crystal  symmetry  theory  remark  formation energy referenced to the Fd-3m phases of Si3N4 and Ge3N4 [meV per atom]
Si2GeN4  Fd-3m  revPBE+D3  doubtful: it includes the strain energy of another functional's geometry  -41.52